Calculated properties

At the transition-state theory on rev-vdW-DF2//r2SCAN+rVV10 level, H2O adsorbed on a full inhibitor layer of isopropanol (bound by iPrOH → C3H7O* + ½ H2; 3.8 per nm²) on pristine Ru(0001) (supercell area of 1.57 nm²) (remark: r2SCAN+rVV10 missed its lab check on layers' densities and losses; includes a rearrangement of the surface) shows a Arrhenius activation energy of molecular desorption (250 °C) of 0.44 eV, a log10 of the rate constant of molecular desorption in s⁻¹ (150 °C) of 11.6 and a log10 of the rate constant of molecular desorption in s⁻¹ (250 °C) of 12.6.

At the ωB97M-V//r2SCAN+rVV10 level, bis(cyclopentadienyl)nickel adsorbed on amorphous Si3N4 with 4.3 NH2 and 4.3 NH per nm² (1.16 nm² cell) (remark: not checked against measurements; one patch of a glass that a learned potential made; the slab has a lower form) shows a molecular adsorption energy (negative if bound) of -0.79 eV.

At the transition-state theory on rev-vdW-DF2//r2SCAN+rVV10 level, the reaction Ru(tmm)(CO)3 → C7H5O3Ru* + H* (by C-H scission, and then H2O leaves to the gas; Ru(tmm)(CO)3 = tricarbonyl(trimethylenemethane)ruthenium) at a full inhibitor layer of 3-hexyne (bound by hexyne + H* → C6H11*; 2.8 per nm²) on Co native oxide surface model: wurtzite CoO(0001), 5.7 OH/nm², all bridging (lateral cell area 1.40 nm², under 10 Pa of gas) (remark: not checked against measurements; this method nearly closes the oxide's gap; with estimated vibrations) shows a Arrhenius activation energy of desorption of the gaseous product (250 °C) of 0.94 eV and a log10 of the rate constant of desorption of the gaseous product in s⁻¹ (250 °C) of 7.7.

According to transition-state theory on optB88-vdW//r2SCAN+rVV10, the reaction C4H12NSi* → CH3* + C3H9NSi* at a full inhibitor layer of (dimethylamino)trimethylsilane (bound by SiMe3(NMe2) → SiC4H12N* + CH3*; 1.1 per nm²) on bare WC(0001), W-terminated (supercell area of 0.88 nm²) (remark: r2SCAN+rVV10 missed its lab check on layers' densities and losses; with estimated vibrations) has a Arrhenius activation energy of the forward reaction (250 °C) of 0.86 eV, a log10 of the rate constant of the forward reaction in s⁻¹ (250 °C) of 4.8 and a log10 of the forward rate per site in s⁻¹, ignoring the reverse reaction (250 °C) of 4.8.

According to transition-state theory on r2SCAN+rVV10, the reaction RuO4 → RuO3* + O* on Cu(100)(c(2×2))-Cl with Cl at θ = 0.5 in hollow sites of fourfold coordination (lateral cell area 1.01 nm², under 10 Pa of gas) (remark: this method missed its lab check on sticking probabilities; a higher saddle may lie on the way; other bonds change too; the saddle may be that of another motion; with estimated vibrations) has a log10 of the prefactor of the reaction from the adsorbed state in s⁻¹ (250 °C) of 10.3 and a log10 of the rate constant of the reaction from the adsorbed state in s⁻¹ (250 °C) of 7.7.

According to transition-state theory on r2SCAN+rVV10, the reaction O-H* + HfCp(NMe2)3 → O-Hf(C5H5)(NMe2)2* + HNMe2 (HfCp(NMe2)3 = (cyclopentadienyl)tris(dimethylamido)hafnium) on hydroxylated (-111) surface of monoclinic HfO2 with terminal and bridging OH coverages of 2.3 and 2.3 nm⁻², respectively (lateral cell area 1.31 nm², under 10 Pa of gas) (remark: this method missed its lab check on sticking probabilities; a lower path may exist) has a Arrhenius activation energy of the reaction from the adsorbed state (250 °C) of 0.11 eV, a log10 of the prefactor of the reaction from the adsorbed state in s⁻¹ (250 °C) of 13.9, a log10 of the rate constant of the reaction from the adsorbed state in s⁻¹ (250 °C) of 12.9, a log10 of the reverse rate constant in s⁻¹ (250 °C) of 10.0 and a log10 of the reaction probability per collision (250 °C) of 0.0.

According to ωB97M-V//r2SCAN+rVV10, tricarbonyl(trimethylenemethane)ruthenium adsorbed on a full inhibitor layer of aniline (bound by aniline → C6H6N* + H*; 2.7 per nm²) on unpassivated a-Al2O3 slab without adsorbates (supercell area of 1.11 nm²) (remark: not checked against measurements; one patch of a glass that a learned potential made) has a molecular adsorption energy (negative if bound) of -1.12 eV.

According to transition-state theory on r2SCAN+rVV10, the reaction O-H* + Ru(EtCp)2 → O-Ru(EtCp)* + EtCpH (Ru(EtCp)2 = bis(ethylcyclopentadienyl)ruthenium) at a full inhibitor layer of 3-hexyne (bound by hexyne + H* → C6H11*; 2.7 per nm²) on model native oxide of Mo: a-MoO3, 4.1 OH nm⁻² (lateral cell area 1.46 nm², under 10 Pa of gas) (remark: not checked against measurements; a higher saddle may lie on the way; a lower path may exist; from a constrained structure, not a true saddle; one patch of a glass that a learned potential made; with estimated vibrations) has a log10 of the prefactor of the reaction from the adsorbed state in s⁻¹ (250 °C) of 13.2 and a log10 of the rate constant of the reaction from the adsorbed state in s⁻¹ (250 °C) of -9.5.

At the rev-vdW-DF2//r2SCAN+rVV10 level, the reaction Si-H* + RuCp2 → Si-Ru(C5H5)* + CpH (with further changes of bonds; RuCp2 = bis(cyclopentadienyl)ruthenium) on (2×1)-reconstructed Si(100) with each dimer capped by one OH and one H (OH groups all on the same side of the row) (supercell area of 1.18 nm²) (remark: not checked against measurements; other bonds change too) shows a reaction energy (from the separated reactants to the separated products) of 0.53 eV.

According to rev-vdW-DF2//r2SCAN+rVV10, the reaction Mo(MeCp)(CO)2(NO) → O* + C8H7MoNO2* (Mo(MeCp)(CO)2(NO) = dicarbonyl(methylcyclopentadienyl)(nitrosyl)molybdenum) at a full inhibitor layer of aniline (bound by aniline → C6H6N* + ½ H2; 4.5 per nm²) on bare TiN(100) (1.78 nm² cell) (remark: not checked against measurements; from a constrained structure, not a true saddle) has a transition-state energy (relative to the separated reactants) of 3.57 eV and a shift of the transition-state energy by the inhibitor (inhibited less uninhibited surface, each at its best site) of 5.32 eV.

According to r2SCAN+rVV10, the reaction MoO2Cl2 → MoO2Cl* + Cl* at a full inhibitor layer of (dimethylamino)trimethylsilane (bound by SiMe3(NMe2) + H* → SiC3H9* + C2H7N; 2.8 per nm²), less one molecule per cell, on hydroxyl-covered wurtzite ZnO(0001) (bridging OH coverage 5.6 nm⁻²) (supercell area of 1.44 nm²) (remark: not checked against measurements; the polar slab has an unscreened field) has a transition-state energy (relative to the separated reactants) of -1.97 eV, an activation barrier (from the adsorbed state) of 0.41 eV, a shift of the transition-state energy by the inhibitor (inhibited less uninhibited surface, each at its best site) of 1.45 eV and a reaction energy (from the separated reactants to the adsorbed products) of -2.61 eV.

According to optB88-vdW//r2SCAN+rVV10, the reaction Hf(NMe2)4 → C8H23HfN4* + H* (by C-H scission; Hf(NMe2)4 = tetrakis(dimethylamido)hafnium) at a full inhibitor layer of (dimethylamino)dimethyl(3,3,3-trifluoropropyl)silane (bound by SiMe2(C2H4CF3)(NMe2) → SiC6H13NF3* + CH3*; 1.3 per nm²) on pristine W(110) (supercell area of 1.48 nm²) (remark: not checked against measurements; the inhibitors move aside, over an unknown barrier) has a reaction energy (from the separated reactants to the adsorbed products) of -0.95 eV.

According to transition-state theory on r2SCAN+rVV10, the reaction MoO2Br* + H2 → MoHO2* + HBr on Cu2O(100) with 5.6 bridging OH per nm² (a model of copper's native oxide), carrying the product of O-H* + MoO2Br2 → O-MoO2Br* + HBr (1.43 nm² cell, gas at 10 Pa) (remark: not checked against measurements) has a log10 of the net rate per site in s⁻¹, ignoring competing reactions (150 °C) of -13.2, a log10 of the net rate per site in s⁻¹, ignoring competing reactions (250 °C) of -10.2, a log10 of the net rate per site in s⁻¹, ignoring competing reactions (350 °C) of -8.1 and a log10 of the net rate per site in s⁻¹, ignoring competing reactions (450 °C) of -6.6.

At the transition-state theory on rev-vdW-DF2//r2SCAN+rVV10 level, the reaction MoCl5 → MoCl4(Cl)* + Cl* (in which the surface's Si-Cl bond parts, with what it took from the surface in brackets) on α-cristobalite SiO2(101) with 4.9 Cl per nm² (1.63 nm² cell, gas at 10 Pa) (remark: this method missed its lab check on sticking probabilities; the product can fall back, so it assumes a further step that takes 1 s) shows a log10 of the net rate per site in s⁻¹, ignoring competing reactions (150 °C) of -14.3, a log10 of the net rate per site in s⁻¹, ignoring competing reactions (250 °C) of -11.9, a log10 of the net rate per site in s⁻¹, ignoring competing reactions (350 °C) of -10.8 and a log10 of the net rate per site in s⁻¹, ignoring competing reactions (450 °C) of -10.9.

According to transition-state theory on rev-vdW-DF2//r2SCAN+rVV10, H2 adsorbed on AlN(0001), with NH2 on three in four of the top Al atoms and NH3 on the rest, carrying the product of N-H* + Ru(acac)2(CO)2 → N-Ru(acac)(CO)2* + Hacac (1.00 nm² cell) (remark: not checked against measurements; the polar slab has an unscreened field; the precursor's own reaction is doubtful) has a log10 of the rate constant of molecular desorption in s⁻¹ (450 °C) of 13.2.

According to HSE06-D3(BJ)//r2SCAN+rVV10, the reaction Ru(CO)3(dmbd·H)* + H2 → RuH(CO)3* + dmbd·H2 on amorphous WO3 with 4.1 OH per nm² (a model of tungsten's native oxide), carrying the product of O-H* + Ru(dmbd)(CO)3 → O-Ru(CO)3(dmbd·H)* (supercell area of 1.46 nm²) (remark: not checked against measurements; one patch of a glass that a learned potential made) has a reaction energy (from the separated reactants to the separated products) of -0.29 eV.

According to r2SCAN+rVV10, the reaction Ge-H* + MoOCl4 → Ge-(MoOCl4·H)* on Si0.5Ge0.5(100) surface in which each Si–Ge dimer has OH on Si and H on Ge, with the OH alternating between the two sides of the row (supercell area of 1.22 nm²) (remark: this method missed its lab check on barriers; an electron probably moves on adsorption; one random arrangement of the alloy) has an activation barrier (from the adsorbed state) of 1.31 eV.

At the transition-state theory on rev-vdW-DF2//r2SCAN+rVV10 level, the reaction C5H14NSi* → CH2* + C4H12NSi* at a full inhibitor layer of (dimethylamino)trimethylsilane (bound by SiMe3(NMe2) → SiC5H14N* + ½ H2; 0.9 per nm²) on bare NiSi(010), in the setting Pnma, whose b is the shortest axis (1.13 nm² cell) (remark: r2SCAN+rVV10 missed its lab check on layers' densities and losses; the slab has a lower form; with estimated vibrations) shows a Arrhenius activation energy of the forward reaction (250 °C) of 1.83 eV, a log10 of the rate constant of the forward reaction in s⁻¹ (250 °C) of -4.3 and a log10 of the forward rate per site in s⁻¹, ignoring the reverse reaction (250 °C) of -4.3.

At the transition-state theory on rev-vdW-DF2//r2SCAN+rVV10 level, the reaction [C2H3O2]* + Ru(EtCp)2 → EtCp* + [C2H3O2]Ru(EtCp)* (Ru(EtCp)2 = bis(ethylcyclopentadienyl)ruthenium) at a full inhibitor layer of acetic acid (bound by AcOH + OH* → C2H3O2* + H2O; 3.8 per nm²), less one molecule per cell, on amorphous-like RuO2 layer on Ru(0001) with 3.8 surface OH per nm² (modelling Ru's native oxide) (lateral cell area 1.57 nm², under 10 Pa of gas) (remark: not checked against measurements; a product has no bond to the surface, and might desorb; from a constrained structure, not a true saddle; its electronic state is in doubt; one patch of a glass that a learned potential made; the product can fall back, so it assumes a further step that takes 1 s; the reference layer relaxed to a lower form; with estimated vibrations) shows a log10 of the net rate per site in s⁻¹, ignoring competing reactions (150 °C) of -37.7, a log10 of the net rate per site in s⁻¹, ignoring competing reactions (250 °C) of -33.3 and a log10 of the net rate per site in s⁻¹, ignoring competing reactions (350 °C) of -30.3.